{"compound": "MnCu6Ga2", "space_group": "C2/m", "method": "r2SCAN", "logarithmic volume derivative of the magnetic moment": 0.37, "bulk modulus [GPa]": 116}